Compound & Space group & Case & Functional & Result & measured \\
\hline
UNa$_4$O$_5$ & I4/m & temperature: 600 K & r²SCAN & lattice thermal conductivity along the a axis 2.1 W/m-K; κ$_L$ along b 2.1 W/m-K; lattice thermal conductivity κ$_l$ in the c direction 3.0 W/m-K & - \\
MnSrAsF & P4/nmm & temperature: 600 K & r²SCAN & lattice thermal conductivity along the a axis 3.8 W/m-K; κ$_L$ along b 3.8 W/m-K; lattice thermal conductivity κ$_l$ in the c direction 2.1 W/m-K & - \\
IrScBiO$_6$ & P$\bar{3}$1c & temperature: 600 K & r²SCAN & lattice thermal conductivity along the a axis 1.4 W/m-K; κ$_L$ along b 1.4 W/m-K; lattice thermal conductivity κ$_l$ in the c direction 1.3 W/m-K & - \\
Ba2YVO6 & Fm-3m & at 300 K & r²SCAN & phononic part of the thermal conductivity 4.2 W/m-K; isotope-pure lattice thermal conductivity (LTC) 4.2 W/m-K; lattice thermal conductivity κ$_L$ for 100 nm grains 3.5 W/m-K; lattice thermal diffusivity (D$_{lat}$) 1.7 mm²/s; volumetric heat capacity at constant volume 2.45 MJ/(m³ K); anharmonic linewidth/frequency (heat-capacity-weighted, %) 4.3 & - \\
tellurium dioxide (TeO$_2$) & C2 & temperature: 300 K & r²SCAN & phononic part of the thermal conductivity 1.4 W/m-K; isotope-pure lattice thermal conductivity (LTC) 1.4 W/m-K; lattice thermal conductivity κ$_L$ for 100 nm grains 1.3 W/m-K; lattice thermal diffusivity (D$_{lat}$) 0.69 mm²/s; volumetric heat capacity at constant volume 2.03 MJ/(m³ K); anharmonic linewidth/frequency (heat-capacity-weighted, %) 7.1 & TeO2 (paratellurite, P41212): thermal conductivity 3 W/(m K) (single crystal) \\
TaSrAsO$_6$ & P312 & temperature: 600 K & r²SCAN & lattice thermal conductivity along the a axis 3.1 W/m-K; κ$_L$ along b 3.1 W/m-K; lattice thermal conductivity κ$_l$ in the c direction 1.7 W/m-K & - \\
CdGaAsS & R3m & at 600 K & r²SCAN & lattice thermal conductivity along the a axis 6.3 W/m-K; κ$_L$ along b 6.3 W/m-K; lattice thermal conductivity κ$_l$ in the c direction 5.2 W/m-K & - \\
GaNi$_2$SeS$_2$ & P1 & temperature: 300 K & r²SCAN & lattice thermal conductivity along the a axis 3.7 W/m-K; κ$_L$ along b 3.6 W/m-K; lattice thermal conductivity κ$_l$ in the c direction 3.5 W/m-K & - \\